First-principles data

Crystal, Symmetry, Case, Method, Remark, Substitution energy E_sub [eV]
LaNi₂O₄, C2/c, "Y incorporated on the La sublattice, on 1 of 4 sublattice sites", DFT-HSE06, "doubtful: the cells may be in different spin or electronic states, so their differences needn't come from the stated change", -0.74